Crystal  Symmetry  Theory  Result
Pb4InTe5  I4/mmm  r²SCAN+rVV10  signed spin polarisation of the current (majority +, minority −) 0.00 %; v_F (rms) 6.85 10⁵ m/s; minimum plasma frequency over all directions 1.29 eV; ρ_0λ 75.7 10⁻¹⁶ Ω m²; (ρλ)_min (best transport axis) 57.6 10⁻¹⁶ Ω m²; worst-axis ρλ product 203.2 10⁻¹⁶ Ω m²
Hf3YN4  P6_3/mmc  r2SCAN  signed spin polarisation of the current (majority +, minority −) 0.00 %; minimum plasma frequency over all directions 4.67 eV; plasma frequency maximized over polarization directions 6.37 eV; ρ_0λ 12.8 10⁻¹⁶ Ω m²; (ρλ)_min (best transport axis) 9.5 10⁻¹⁶ Ω m²; worst-axis ρλ product 15.5 10⁻¹⁶ Ω m²
Ni2Th4C5  Pmmm  r2SCAN  signed spin polarisation of the current (majority +, minority −) 0.00 %; minimum plasma frequency over all directions 2.28 eV; plasma frequency maximized over polarization directions 3.82 eV; ρ_0λ 15.2 10⁻¹⁶ Ω m²; (ρλ)_min (best transport axis) 11.9 10⁻¹⁶ Ω m²; worst-axis ρλ product 28.1 10⁻¹⁶ Ω m²
TaTe3  Cmcm  r²SCAN+rVV10  signed spin polarisation of the current (majority +, minority −) 0.00 %; v_F (rms) 4.90 10⁵ m/s; minimum plasma frequency over all directions 1.42 eV; ρ_0λ 25.0 10⁻¹⁶ Ω m²; (ρλ)_min (best transport axis) 12.9 10⁻¹⁶ Ω m²; worst-axis ρλ product 110.3 10⁻¹⁶ Ω m²
Ca2Rh3In  R-3m  r2SCAN  signed spin polarisation of the current (majority +, minority −) 0.00 %; minimum plasma frequency over all directions 3.62 eV; plasma frequency maximized over polarization directions 4.24 eV; ρ_0λ 16.3 10⁻¹⁶ Ω m²; (ρλ)_min (best transport axis) 15.1 10⁻¹⁶ Ω m²; worst-axis ρλ product 16.9 10⁻¹⁶ Ω m²
Rh3Ta2Ge  P6_3/mmc  r2SCAN  signed spin polarisation of the current (majority +, minority −) 0.00 %; minimum plasma frequency over all directions 3.26 eV; plasma frequency maximized over polarization directions 3.70 eV; ρ_0λ 15.1 10⁻¹⁶ Ω m²; (ρλ)_min (best transport axis) 12.5 10⁻¹⁶ Ω m²; worst-axis ρλ product 16.8 10⁻¹⁶ Ω m²
AuCu3-type In3Y  -  r2SCAN  signed spin polarisation of the current (majority +, minority −) 0.00 %; minimum plasma frequency over all directions 6.51 eV; plasma frequency maximized over polarization directions 6.51 eV; ρ_0λ 11.3 10⁻¹⁶ Ω m²; (ρλ)_min (best transport axis) 11.3 10⁻¹⁶ Ω m²; worst-axis ρλ product 11.3 10⁻¹⁶ Ω m²
Sr2CuIn3  Cm  r2SCAN  signed spin polarisation of the current (majority +, minority −) 0.00 %; minimum plasma frequency over all directions 2.75 eV; plasma frequency maximized over polarization directions 4.09 eV; ρ_0λ 21.9 10⁻¹⁶ Ω m²; (ρλ)_min (best transport axis) 16.2 10⁻¹⁶ Ω m²; worst-axis ρλ product 28.2 10⁻¹⁶ Ω m²
Sc2SeS  P4/mmm  r2SCAN  signed spin polarisation of the current (majority +, minority −) 0.00 %; minimum plasma frequency over all directions 6.08 eV; plasma frequency maximized over polarization directions 6.23 eV; ρ_0λ 9.4 10⁻¹⁶ Ω m²; (ρλ)_min (best transport axis) 9.3 10⁻¹⁶ Ω m²; worst-axis ρλ product 9.5 10⁻¹⁶ Ω m²
AlCd4Y5  P4/mmm  r2SCAN  signed spin polarisation of the current (majority +, minority −) 0.00 %; minimum plasma frequency over all directions 2.49 eV; plasma frequency maximized over polarization directions 3.48 eV; ρ_0λ 20.1 10⁻¹⁶ Ω m²; (ρλ)_min (best transport axis) 16.5 10⁻¹⁶ Ω m²; worst-axis ρλ product 36.1 10⁻¹⁶ Ω m²
GaZr2C  P6_3/mmc  r2SCAN  signed spin polarisation of the current (majority +, minority −) 0.00 %; minimum plasma frequency over all directions 1.85 eV; plasma frequency maximized over polarization directions 4.62 eV; ρ_0λ 19.1 10⁻¹⁶ Ω m²; (ρλ)_min (best transport axis) 14.1 10⁻¹⁶ Ω m²; worst-axis ρλ product 65.3 10⁻¹⁶ Ω m²
Y3MgC  Pm-3m  r2SCAN  signed spin polarisation of the current (majority +, minority −) -73 %; minimum plasma frequency over all directions 2.11 eV; plasma frequency maximized over polarization directions 2.11 eV; ρ_0λ 38.4 10⁻¹⁶ Ω m²; (ρλ)_min (best transport axis) 38.4 10⁻¹⁶ Ω m²; worst-axis ρλ product 38.4 10⁻¹⁶ Ω m²